Nb$_{6}$InGa (Pm$\bar{3}$, No. 200) / optB88-vdW (remark: doubtful: the cell's symmetry or starting geometry may have kept it from a lower structure) / DOS near E$_{F}$ (about ±0.2 eV): 1.460 states/eV per atom